{"formula": "Cl4Np", "sg": "I41/amd", "case": "(110) slab, 8.7 Å thin film", "xc": "DFT (PBEsol)", "maximum local spin moment [Bohr magnetons]": 3.353}
{"formula": "O8RhSe2", "sg": "C2/m", "xc": "r2SCAN-L", "maximum local spin moment [Bohr magnetons]": 0.560}